DFT results

Pb5C4Ge (R3m), at 5 GPa
functional: LDA
volume per atom: 18.3 Å^3/atom